First-principles data

compound & space group & case & method & remark & computed min. direct gap [eV] & measured \\
\hline
InAlN2 & P3m1 & on the lattice of InGaN2 & B3LYP & - & 2.422 & Al0.5In0.5N (alloy, wurtzite, P63mc): optical gap 2.56 eV (film, sputtered on sapphire, degenerate n-type 10^20-10^21 cm-3, Burstein-Moss shifted) \\
Zn₂GeSiN₄ & P2₁, no. 4 & (001) in-plane biaxial strain of +1% & PBE & - & 2.434 & - \\
Ta₂LiNaO₆ & R3, no. 146 & - & AM05 & - & 3.213 & - \\
strontium magnesium tungstate & I4/m, no. 87 & (001) in-plane biaxial strain of -3% & PBE & - & 3.197 & unstrained Sr2MgWO6 (I4/m): optical gap 3.6 eV (onset of absorption, approximate) \\
ZrTiCaSrO₆ & F4̄3m, no. 216 & - & HSE06 & - & 4.001 & - \\
Ga₆SbAs₅ & P3m1, no. 156 & - & PBE0 & doubtful: the step to a band edge, which was taken from another method's bands, may not hold here & 0.962 & - \\
GeSc₂Te₄ & - & nanosheet, uniaxially strained by +2.4% along a shortest lattice vector, transverse dimensions unchanged & SCAN & - & 1.238 & - \\
palladium(II) selenate & C2/c, no. 15 & - & PBE0@PBE & - & 4.051 & - \\
Zr₂CaBaO₆ & P4/mmm, no. 123 & - & PBE0@PBE & - & 5.926 & - \\
ordered Hf₀.₂Zr₀.₈O₂ & I4/m, no. 87 & (001) in-plane biaxial strain of -1.5% & HSE06@PBE & - & 5.725 & - \\
BaSrZr2O6 & R3m & +1.5% biaxial strain in the (0001) plane & HSE06@PBE & - & 5.011 & - \\
NaCl-type strontium sulphide & - & - & TPSS & - & 3.094 & smallest direct gap 4.83 eV (NaCl structure, 2 K, at X) \\
rutile GeO2 & P42/mnm & -1% biaxial strain in the (001) plane & GW (G0W0@PBEsol) & - & 3.809 & unstrained GeO2 (rutile, P42/mnm): band gap 4.68 eV \\
silver(I) bromide & - & nanosheet & PBE & - & 1.843 & - \\
antifluorite dipotassium selenide & Fm3̄m, no. 225 & - & HSE06@PBE & - & 3.071 & - \\
CaNS₃ & R3̄, no. 148 & in the unit cell of CaNSe₃ & r2SCAN & doubtful: the gap is so narrow that the bands may be crossed or inverted & 0.342 & - \\
HfZrGe2O8 & C222 & - & PBE+U & - & 3.136 & - \\
B2NP & P3m1 & +1% uniaxial strain along [1-100] & B3PW91 & - & 2.301 & - \\
tin monocarbide & P6₃/mmc, no. 194 & - & rSCAN & - & 0.327 & - \\
PbSn3O4 & - & sheet & HSE06@PBE & - & 3.743 & - \\
InAlSc₈N₁₀ & P2/m, no. 10 & (001) in-plane biaxial strain of +1.5% & HSE06 & doubtful: the step to a band edge, which was taken from another method's bands, may not hold here & 1.361 & - \\
WMoO6 & Amm2 & - & revTPSS & - & 0.938 & - \\
tin tetrafluoride & I4/mmm, no. 139 & - & HSE06@PBE & - & 5.688 & - \\
Li7Ag2N3 & R-3m & +1.8% shear strain between [1-100] and [0001] & PBE0@PBE & - & 2.895 & - \\
Sn₃S₅Se & P3m1, no. 156 & ε = +2% along [112̄0], all other strain components zero & PBE0@PBE & - & 2.488 & - \\
orthorhombic barium difluoride & Pnma, no. 62 & - & PBE0@PBE & - & 9.810 & BaF2 (fluorite, Fm-3m): smallest direct gap 11.0 eV (single crystal, Γ15-Γ1 interband transition, above exciton peak, reflection spectra) \\
rhombohedral BiAlO3 & R3c & +3.6% shear strain between [0001] and [1-100] & PBE & - & 2.957 & - \\
Ge₂Bi₂Te₅ & R3m, no. 160 & (0001) in-plane biaxial strain of +2.25% & rSCAN & - & 0.329 & - \\
ordered Mg₀.₅Hg₀.₅Se & P6₃mc, no. 186 & - & PBE & - & 0.232 & - \\
Al₂GaInSe₆ & R3, no. 146 & uniaxially strained by +1% along [112̄0] & HSE06@PBE & doubtful: the step to a band edge, which was taken from another method's bands, may not hold here & 1.076 & - \\
ZrAl₂PbO₆ & P4/mmm, no. 123 & - & HSE06@PBE & - & 4.082 & - \\
B6N5P & P-6m2 & - & r2SCAN+D3(BJ) & - & 0.176 & - \\